DFT results

At the PBEsol level, GeC (R-3m) (+3% biaxial strain in the (10-10) plane) shows an energy difference ΔE with respect to the unstrained lattice of 26.03 meV/atom and a mean in-plane stress σ$_∥$ (positive = tensile) of 10.85 GPa.
According to r²SCAN+SOC, ordered Mg$_{0.125}$Cd$_{0.875}$S$_{0.125}$Se$_{0.875}$ (P3m1) (-1.5% biaxial strain in the (0001) plane) has an average volume per atom of 27.6 Å3/atom.
According to HSE12, Y$_4$Al$_2$O (I4/mmm) has an average volume per atom of 24.1 Å3/atom.
At the PBEsol level, Sr$_4$GeTe$_5$ (I4/mmm) (remark: without LO-TO splitting) shows a highest Γ-point phonon frequency of 155 cm^-1.
According to PET-OMAD-S (machine-learned potential), Ge$_8$Si$_7$C (R3m) (remark: without LO-TO splitting) has a highest Γ-point phonon frequency of 624 cm^-1.
According to r²SCAN, MnFe$_7$N$_2$ (I4/mmm) (remark: not the ground state) has a net magnetization of 2.26 Bohr magnetons per atom.
At the PET-OMAD-S+D3(BJ) (machine-learned potential) level, rock-salt NaBr (Fm-3m) (+1% uniaxial strain along [110]) shows an energy difference ΔE with respect to the unstrained lattice of 0.222 meV/atom and an axial stress under uniaxial loading (tensile positive) of 0.291 GPa.
At the PBEsol level, CsRb2SbF6 (R3) shows a lowest q = 0 optical phonon frequency ν$_{opt}$ (minus sign if imaginary) of 63.18 cm^-1.
At the r²SCAN+D3(BJ) level, AlSbSe3 (C2/m) shows an average volume per atom of 28.1 Å3/atom.
According to r²SCAN+D3(BJ), BaSiF$_6$ (Fm-3m) (+3% biaxial strain in the (001) plane) has a theoretical direct gap E$_g$,dir of 7.513 eV.
At the SevenNet-0 (machine-learned potential) level, NbCo$_3$Al$_2$ (P4/mmm) (at 5 GPa) shows an average volume per atom of 12.4 Å3/atom.
At the r²SCAN level, PtAg3 (Pm-3m) shows an E$_{form}$ of -0.02 eV per atom.